DFT results

[SOGGA] B1 chromium monocarbide, -1.6% equibiaxial strain in (110): D(E) averaged from about 0.2 eV below to about 0.2 eV above EF = 1.007 states/eV per atom, Fermi-surface average of vF = 3.191 10⁵ m/s, spin polarisation in the vicinity of the Fermi level = 16.78 %, largest on-site spin moment = 0.265 μ_B, elastic strain energy = 8.157 meV/atom, average in-plane normal stress (+ tensile, − compressive) = -9.777 GPa
[rev-vdW-DF2] tetragonal PtMo₂Nb [P4/mmm, #123]: D(E) averaged from about 0.2 eV below to about 0.2 eV above EF = 1.000 states/eV per atom, Fermi-surface average of vF = 5.119 10⁵ m/s
[PBEsol] monoclinic cesium hydrogen sulfide (CsHS) [P2₁/m, #11]: static εr = 13
[HSE06] In6PSb5 [C222], at 1.5 GPa: calculated direct band gap = 0.520 eV
[r2SCAN] orthorhombic calcium fluoride: isotropic aggregate VS = 3.222 km/s, θD^el = 464.8 K [measured: CaF2 (fluorite, Fm-3m): transverse speed of sound 3.62 km/s; CaF2 (phase not stated): Debye temperature 474 K (17 to 328 K, calorimetric, mean value fitted over the temperature range, heat capacity Debye fit)]
[PBEsol] CrB-type nickel monoboride, +6.75% shear deformation between [100] and [010]: calculated bandgap = 0.0 eV [measured: unstrained NiB (Cmcm): band gap 0 eV (metallic, no gap)]
[BEEF-vdW] Pd2AuCu2 [C2/m]: D(E) averaged from about 0.4 eV below to about 0.4 eV above EF = 0.419 states/eV per atom
[HSE06] Al5As3O3 [Pmm2]: softest optical mode frequency at q = 0 (negative if unstable) = 72.16 cm^-1
[PBEsol] cubic Fe₅Hf [F-43m, #216], uniaxially strained by +3.6% along [110], zero transverse strain: calculated bandgap = 0.0 eV
[BEEF-vdW] tetragonal Mg₂Na₂SbAs [P4mm, #99], 1/1 superlattice: hole effective mass (harmonic mean over directions) = 0.454 mₑ, Γ-point frequency of the computational cell's topmost phonon branch = 284.1 cm^-1
[r2SCAN+D3(BJ)] monoclinic In₂La₂Se₅S [Cm, #8]: mean atomic volume = 30 Å³ per atom
[GAM] rhombohedral Cd₃MgSeTe₃ [R3m, #160] (remark: without LO-TO splitting): highest optical phonon frequency at Γ = 235 cm^-1
[SOGGA] RuCuP [F-43m], on the lattice of RuPdP (remark: without LO-TO splitting): highest optical phonon frequency at Γ = 335 cm^-1
[r2SCAN] tetragonal PbZnAg₂S₄ [I-4, #82] (remark: without LO-TO splitting): highest optical phonon frequency at Γ = 296 cm^-1
[r2SCAN+rVV10] tetragonal FeNiS₂ [P-4m2, #115] (remark: doubtful): K0 = 31 GPa
[PBEsol] CaNi2InZn2 [P-3m1]: D(E) averaged from about 0.2 eV below to about 0.2 eV above EF = 0.416 states/eV per atom, arithmetic mean of the Voigt and Reuss shear moduli = 37.25 GPa, polycrystalline Young's modulus (Hill) = 95.44 GPa, c11 = 167.7 GPa, c12 = 64.25 GPa, c13 = 45.74 GPa
[PBEsol+DMFT] CoAu3 [R-3m]: calculated bandgap = 0.0 eV
[HSE06] LuScTa2O8 [P2]: calculated bandgap = 5.8 eV
[r2SCAN] orthorhombic MgScBa [Imma, #74]: volumetric mass density = 3.252 g/cm³, nearest-neighbor distance averaged over all atoms = 3.437 Å, cell parameter a = 6.297 Å, unit-cell parameter b = 6.890 Å, c-axis length = 9.725 Å, mean distance d_avg of the 12 nearest atoms from the Sc site = 3.637 Å
[AM05] hexagonal ZnGaZr₄C₂ [P-6m2, #187]: mean atomic volume = 17 Å³ per atom
[PET-MAD-S 1.6 (machine-learned potential)] KLuPo2 [P63/mmc]: mean atomic volume = 36 Å³ per atom
[PET-MAD-S 1.6+D3(BJ) (machine-learned potential)] trigonal Sn₃SeS₅ [P3m1, #156], -0.75% equibiaxial strain in (0001): elastic strain energy = 1.320 meV/atom, average in-plane normal stress (+ tensile, − compressive) = -1.208 GPa
[PBEsol+SOC] rhombohedral Cu₂LaSi [R-3m, #166], in the LaNi₂Si lattice: D(E) averaged from about 0.2 eV below to about 0.2 eV above EF = 0.586 states/eV per atom
[rSCAN] tetragonal Ca₄PSbO [I4mm, #107] (remark: doubtful: it includes the strain energy of another functional's geometry): enthalpy of formation = -1.9 eV/atom